Computed values

Formula & Space group & Theory & Result \\
\hline
CuTiS$_{2}$ (copper titanium sulfide) & Fdd2 & r²SCAN+rVV10 & largest local moment 0.69 μ_B; volume magnetization μ$_{0M}$ 0.00 T; absolute spin polarisation at the Fermi level 0.00 %; energy of the lowest non-ferromagnetic order relative to the ferromagnetic state -8 meV per magnetic atom \\
ZrGe7 & Pmma & r²SCAN & mass density 5.28 g/cm³; ΔE vs. competing phases 418 meV atom⁻¹; E$_{coh}$ 3.92 eV/atom; density of states at the Fermi level 0.34 per eV per atom \\